DFT results

tetragonal Al₂ScSn (P4/mmm, #123), same cell size and shape as Mg₂ScSn; HSE06; computed Eg 0.00 eV
WPt2Ni2 (C2/m); r2SCAN; average DOS within approximately ±0.2 eV of the Fermi level 0.734 states/eV per atom
tetragonal RuCu₈ (I4/mmm, #139); HISS; computed Eg 0.00 eV
Rh2In3 (P-3m1), at 4 GPa; vdW-DF-cx; atomic volume 18.4 Å³ per atom
orthorhombic KLaTi₂O₆ (Imm2, #44); PBEsol (remark: doubtful); directional harmonic mean hole mass ⟨1/mh*⟩⁻¹ 1.882 m_e
tetragonal Ga₄BAs₅ (I-4m2, #119); PET-OMat-S+D3(BJ) (machine-learned potential); atomic volume 20.9 Å³ per atom
Cs2KRbCa4Sb4 (I4mm), -1% uniaxial strain along [100]; PBEsol; elastic strain energy 0.397 meV atom⁻¹; axial stress under uniaxial loading (tensile positive) -0.317 GPa
triclinic Ag₂InAlS₂Se₂ (P1, #1); HISS (remark: without LO-TO splitting); highest Γ-point phonon frequency 435 cm-1
VPt3 (Pm-3m); LDA (remark: without LO-TO splitting); highest Γ-point phonon frequency 189 cm-1
GdAuZn2Ga (I-4m2); PBEsol; average DOS within approximately ±0.2 eV of the Fermi level 0.564 states/eV per atom; spin polarisation in the vicinity of the Fermi level -7.63 %; largest on-site spin moment 7.047 μ_B
orthorhombic LuY₂N₃ (Imm2, #44); AM05; directional harmonic mean hole mass ⟨1/mh*⟩⁻¹ 1.511 m_e
orthorhombic Na₂CdI₄ (Cmmm, #65); PBEsol+D3(BJ); atomic volume 32.8 Å³ per atom